Ru(10-10) + 1.1 H/nm² (adsorbed on the bare surface), reaction H(g) → H(surface), lateral cell area of 0.92 nm² by RPBE//r2SCAN+rVV10 (remark: r2SCAN+rVV10 missed its lab check; r2SCAN+rVV10's magnetism here may be an artefact) => mean reaction energy (from zero up to this coverage) -2.71 eV
α-aluminium oxide (space group #167), complex of F at the O position and Zn at the Al position, global-minimum configuration found for each charge state by DD-r2SCAN (remark: not checked against measurements) => relaxation volume (charge +1, Fermi level at the valence band top) 7.2 Å³, relaxation volume (charge +1, Fermi level at the conduction band bottom) 15.2 Å³
bare (11-20)-oriented 4H-SiC, etch step Cl2(g) → 2 Cl (each on 1 Si) (Cl2 breaking its Cl-Cl bond), lateral cell area of 1.07 nm² by r2SCAN+rVV10 (remark: the path was followed in a higher electronic state) => zero-point correction to the reaction energy (from the separated reactants to the product) 0.04 eV
NbOI2-structured monolayer TiOI2, polar input structure, geometry optimized by r2SCAN+rVV10 (remark: this method missed its lab check) => polar displacement of the metals along the metal-oxygen chain axis 0.199 Å
amorphous Ga-Zn oxide (Ga:Zn = 2:1), Zn atom (bonded to 4 O; to 3 O without the defect; 3.12 Å from the defect) at interstitial H (charge -1; as a hydroxyl; nearest metals Ga at 2.4 Å, Zn at 2.6 Å, Zn at 2.7 Å, Zn at 3.1 Å and Ga at 3.2 Å) by LAK on r2SCAN geometries (remark: such values missed their lab check; a learned potential made the glass; metals trap two of the electrons; the sign means little, as η is near 1) => quadrupole coupling C_Q of ⁶⁷Zn 24.4 MHz
HfSiO4 (hafnium orthosilicate) (space group #141), interstitial Ag by DD-RSH-CAM => distance from the Ag atom to its nearest neighbour, O (charge +3) 1.89 Å, distance from the Ag atom to its nearest neighbour, O (charge +2) 2.00 Å, distance from the Ag atom to its nearest neighbour, O (charge +1) 2.11 Å, distance from the Ag atom to its nearest neighbour, O (charge -1) 2.24 Å
the aqueous cleavage of the Si-H bond of Si(SiH3)3-H (a cluster model of silicon) by HF, 2 further explicit waters, etchant at 1 mol/L, associative path by LC-ωPBE-D3(BJ)/SMD//B3LYP-D4 (remark: this method missed its lab check; in ωB97M-V/SMD it lies below a neighboring minimum, so is no barrier from that side) => Gibbs energy of the first transition state relative to the separated reactants (Si-F forms and 2 H transfers, 25 °C) 123.0 kJ/mol
gas-phase oxidative addition NbCp(CO)3 + Si2H6 → Nb(SiH3)2Cp(CO)3 by PBE0-D3(BJ)//ωB97X-D3(BJ) (remark: the same calculation in ωB97M-V missed its lab check on transition metals' reaction enthalpies) => reaction enthalpy at 298 K -136.0 kJ/mol
zincblende aluminium phosphide (space group #216), Sc at the Al position, best-case growth conditions for incorporation, μ_Sc = -3.39 eV and μ_Al = -1.49 eV with the elemental standard states as zero by r2SCAN with HSE06 band edges (remark: not checked against measurements) => formation energy with Fermi level at valence band top (charge 0) 1.59 eV, formation energy with Fermi level in mid gap 1.59 eV
a-InZnO (In:Zn = 2:1), Zn atom (bonded to 4 O; to 5 O without the defect; 3.31 Å from the defect) at interstitial H (charge -1; as a hydroxyl; nearest metals Zn at 2.5 Å, Zn at 2.7 Å, In at 2.7 Å, In at 3.0 Å and In at 3.0 Å) by LAK on r2SCAN geometries (remark: such values missed their lab check; a learned potential made the glass; the structure isn't a minimum in HSE06; it may ionize in a larger cell; metals trap two of the electrons, and in HSE06 such forms are almost never as stable as charge +1; includes a lasting rearrangement of the glass) => quadrupole coupling C_Q of ⁶⁷Zn -24.8 MHz
H-terminated diamond(100)-(2×1), one H per dimer atom, etch step (*C)2(*CH)CH + HF(g) → (*C)2CHF + *CH2 (HF breaking the C-C dimer bond), periodic slab with a lateral area of 1.01 nm² by r2SCAN+rVV10 => length of the new C-F bond in the product 1.44 Å, length of the new C-H bond in the product 1.07 Å
Ta substituting for Al at the Σ3 (112)[1-10] symmetric tilt grain boundary in RhAl with the CsCl structure, one segregated atom for every 0.87 nm² of boundary by RPBE (remark: not checked against measurements) => segregation energy from a substitutional site in bulk RhAl (negative if bound) (most stable site) -0.61 eV
nitrogen-doped polar orthorhombic Hf0.5Zr0.5O2 (space group Pca2_1), N on 3.12% of anion sites, compensating V_O on 1.56% of O sites, coherently strained (111) film, -2% biaxial, disorder represented by one Hf16Zr16O61N2 quasirandom cell, single ferroelectric domain, 1-axis long, 3-axis parallel to the fluorite-referenced polarization by PBEsol (remark: not checked against measurements) => piezoelectric constant e33 -1.44 C/m², piezoelectric constant e31 -0.92 C/m², piezoelectric constant e32 -1.49 C/m², piezoelectric constant e15 -0.08 C/m², piezoelectric constant e24 0.77 C/m²
monoclinic hafnium dioxide (space group #14), complex of Ba at the Hf position and Ba at the Hf position, charge state -1, total spin 1/2, approximate point group C1 by PBEsol on HSE06 geometries (remark: this charge is never the stable one) => net spin on all the Ba atoms 0.02 electrons, net spin on all the Hf atoms -0.01 electrons, net spin on all the O atoms 0.98 electrons
AbC CbA-derived PtSSe/ZrS2 bilayer with the upper PtSSe layer translated by 5/12 of the long diagonal, S-Pt-Se from the bottom, sites lettered from the bottom, anions upper-case, strained to a shared lattice, AbC AcB at 1/3 by r2SCAN+rVV10 (remark: not checked against measurements) => energy relative to AbC AcB stacking 10.34 meV per unit cell, interlayer spacing between the facing atomic planes 3.040 Å, electrostatic potential step (vacuum above minus below) 692.6 mV
Si(111)–OH, one impact of a neutral 25 eV Ar atom, incidence along the normal, b = 0.70 Å to H at height 2.1 Å above the top and b = 0.18 Å to O at height 1.7 Å above the top, aimed 0.1 Å from the highest Si atom, slab at 0 K, depths referenced to the host's highest atom, positive below, negative above by r2SCAN molecular dynamics (remark: one trajectory, not a mean) => kinetic energy of the slab (at 1.2 fs) 0.00 eV, kinetic energy of the slab (at 7.1 fs) 0.00 eV, kinetic energy of the slab (at 13 fs) 0.10 eV, kinetic energy of the slab (at 20.3 fs) 3.64 eV, kinetic energy of the slab (at 21.4 fs) 4.71 eV, kinetic energy of the slab (at 44.6 fs) 17.80 eV
w-Al0.75Sc0.25N:(Si,C) with Si substituting 2.08% of cations and C substituting 2.08% of anions, zero pressure, single Al35Sc12SiCN47 SQS realization, lowest switching path found with all atoms free to move independently, 48 f.u. by HSE06 on r2SCAN+rVV10 geometries (remark: not checked against measurements) => switching barrier 74.4 meV per formula unit
amorphous Ga2O3 (a-Ga2O3), O atom (bonded to 3 Ga; 3.97 Å from the defect) at interstitial H (charge -1; as a hydroxyl; nearest metals Ga at 2.4 Å, Ga at 2.5 Å, Ga at 2.8 Å, Ga at 3.0 Å and Ga at 3.0 Å) by LAK on r2SCAN geometries (remark: such values missed their lab check; a learned potential made the glass; metals trap two of the electrons; includes a lasting rearrangement of the glass) => quadrupole coupling C_Q of ¹⁷O 5.56 MHz
a-InGaO (In:Ga = 3:1), O atom (neighbours In at 2.03 Å (which has 4 O), In at 2.11 Å (5 O), In at 2.13 Å (6 O); 3.08 Å from the defect) at an O vacancy (charge +2; the missing O was bonded to 2 In and 1 Ga; nearest metals Ga at 2.0 Å, In at 2.5 Å, In at 3.0 Å, In at 3.2 Å and Ga at 3.4 Å), smeared by 1 eV, energy axis anchored to the peak position measured for ZnO by r2SCAN with half a core hole (remark: such values missed their lab check; a learned potential made the glass; includes a lasting rearrangement of the glass) => onset of the O K-edge absorption (where the cross-section reaches 0.25 Mb) 530.93 eV, centroid of the O K-edge absorption (over 528 to 548 eV) 538.50 eV, peak energy of the O K-edge absorption (1st of 4 peaks) 532.9 eV, peak energy of the O K-edge absorption (2nd of 4 peaks) 536.2 eV, peak energy of the O K-edge absorption (3rd of 4 peaks) 539.1 eV, peak energy of the O K-edge absorption (4th of 4 peaks) 544.0 eV
wet-etch step cleaving the Ge-H bond of GeH(SiH3)2-H (SiGe cluster model) with HF and H3O⁺ in water, explicit solvation by 3 extra waters, 1 molar etchant in preassociated form, direct channel, not via an adduct by ωB97M-V/SMD//B3LYP-D4 (remark: this method missed its lab check; the change with temperature is unreliable; ωB97M-V's barriers for Ge and SiGe are far above those from measured etch rates) => Gibbs energy barrier at 80 °C (largest rise from the reactants or any minimum reached first) 147.1 kJ/mol, log10 of the Eyring rate per bond in s⁻¹ (80 °C, 1 mol/L of preassociated etchant) -8.9
Ba/W co-doped tetragonal Hf0.5Zr0.5O2 (P42/nmc) with 6.25% Ba and 6.25% W on the cation sites, fully relaxed, single Hf14Zr14Ba2W2O64 SQS by LDA (remark: not checked against measurements; the tetragonal cell is distorted, and is tetragonal only on average) => shortest edge of the pseudocubic cell 5.082 Å, middle edge of the pseudocubic cell 5.107 Å, longest edge of the pseudocubic cell 5.149 Å
CoSi2 (cobalt disilicide) (space group #225), randomly distributed substitutional Cl on Co sites, 17% of Co sites, equivalent to 5.8 per 100 total lattice sites, no thermal vibrations, isotropic average by r2SCAN + Kubo-Greenwood on PBEsol geometries (remark: over 15% unsure, as the sampled cells differ; many defects may have changed form on relaxing; not fully relaxed) => residual resistivity 224 μΩ cm, residual resistivity per defect concentration 39 μΩ cm per % of sites
cadmium-doped wurtzite ZnS (8.33% of cation sites), fully relaxed, single Zn44Cd4S48 SQS by LDA (remark: not checked against measurements) => longitudinal sound speed along c at open circuit 5.96 km/s
the first intermediate in the aqueous cleavage of the In-O bond of In(OH)2(H2O)-OIn(OH)2(H2O) (a cluster model of In2O3) by HF with H3O⁺, 3 further explicit waters, etchant at 1 mol/L, its parts already together, a path on which the metal first binds the new group; at this point: with the bond whole and a new group other than water on the metal by B3LYP-D4/C-PCM (remark: a structure keeps a stray imaginary mode) => In-O distance (bond to the leaving group) 2.150 Å, In-F distance (new bond) 2.063 Å, angle between the new bond and the bond to the leaving group 168 degrees
zincblende Si0.5Ge0.5, complex of B at the Si position and a Si monovacancy, ordered alloy, total magnetic moment 1 μB for q = -2 and 0 μB for q = -3 by HISS (remark: the spin is unsure; the same atoms are lower as another defect; a lower electronic state was found; the pair isn't bound at some charges; such barriers missed their lab check, and real ones can be far lower) => classical capture barrier from the configuration-coordinate curves (electron capture at charge -2) 0.04 eV, Marcus capture barrier (electron capture at charge -2) 0.04 eV, Marcus capture barrier (hole capture at charge -3) 1.68 eV
fluorine-on-oxygen substitutional defect in amorphous indium-gallium-zinc oxide (In:Ga:Zn molar ratio of 5:1:3), per-site values, averaged by HSE06 + transition-state theory with r2SCAN prefactors (remark: a learned potential made the glass; not checked against measurements; a lower hop is often missed; one hop doesn't show how mobile it is) => log10 of the lowest-barrier hop's rate per second (charge +1, F moves to another place, at 100 °C) -6.5, log10 of the lowest-barrier hop's rate per second (charge +1, F moves to another place, at 250 °C) -0.9, log10 of the lowest-barrier hop's rate per second (charge +1, F moves to another place, at 400 °C) 2.2
indium in place of an iridium atom in amorphous Ir45Ta55, mean across local environments, one per site by PBEsol on r2SCAN geometries (remark: the same calculation in r2SCAN missed its lab check; a learned potential made the glass; some hops end in hardly any well; only 2 sites gave a value; sites were chosen for an easy hop of the host's atom) => activation energy of the vacancy hop relative to Ir's own (barrier difference less binding) -0.65 eV
the third transition state in the aqueous cleavage of the Si-N bond of SiF3-N(SiH3)2 (a cluster model of silicon nitride) by water (helped by acetic acid), 3 further explicit waters, etchant at 1 mol/L, associative path; at this point: H transfer by ωB97M-V/SMD//B3LYP-D4 => Si-N Wiberg bond order (bond to the leaving group) 0.58, intrinsic atomic orbital charge on the central Si 1.97 e, intrinsic atomic orbital charge on the leaving N -1.22 e
Ga vacancy point defect near the junction of InP(001) and In0.5Ga0.5As lattice-coherent with it in the plane, depth 8.1 Å in In0.5Ga0.5As from interface 1, 4 As nearest neighbours by HSE06 (remark: one site in one model; a metastable level; the defect moves or rebonds away from this site; this method missed its lab check) => transition level above valence band of In0.5Ga0.5As (+3/+2) 0.15 eV, transition level below conduction band of In0.5Ga0.5As (+3/+2) 0.36 eV, transition level above valence band of InP (+3/+2) 0.62 eV, transition level below conduction band of InP (+3/+2) 0.70 eV
reaction Cu(Me-amd)* → Cu* + Me-amd* on Al-terminated θ-CuAl2(001) precovered with 6.2 C2H5 per nm², 1.46 nm² cell, Me-amd: N,N'-dimethylacetamidinate by r2SCAN+rVV10//rev-vdW-DF2 (remark: the same calculation in rev-vdW-DF2 missed its lab check on clean surfaces' barriers; the surface itself rearranges; the layer rearranges into a higher form than its reference, and a lower one may exist; the layer has a lower arrangement that the search missed; the barrier may be far too high, as the path may not begin at the reactant's lowest pose; the saddle has no imaginary mode on a rigid slab) => activation barrier from the adsorbed reactant 0.42 eV
isolated Ta(ads) on biaxially strained Ti(0001) (ε = −1.5%, compressive) by PBEsol (remark: the program warned about an electronic state; functionals disagree on its spin) => distance to the nearest Ti atom (at its lowest site) 2.37 Å, height above the clean surface's outermost atom (at its lowest site) 1.74 Å, magnitude of its Hirshfeld spin moment (at its lowest site) 0.38 μB
reaction Si3H8* → SiH3SiH2* + SiH3* on Ni-terminated δ-Ni2Si(100) (axes b < a < c) precovered with 13.4 Si per nm², simulation cell of 1.05 nm² in the surface plane by harmonic transition-state theory on RPBE//rev-vdW-DF2 (remark: the surface itself rearranges) => log10 of the backward rate constant in s⁻¹ (300 °C, per site at unit coverages) -7.8, log10 of the reaction probability per collision from the gas (300 °C) -15.0